Computed values

Formula  Case  Method  Remark  Net spin on the atom (in its Voronoi cell) [electrons]
c-Si  silicon-tin pair (Si_i–Sn_Si), charge +1, spin 1/2, about Cs symmetry, nucleus: Si with 4 Si at 2.35 to 2.38 Å, 3.06 Å from the atom with the most spin, mean of 2 alike  DD-PBE0 on HSE06 geometries  this charge is never the stable one  0.021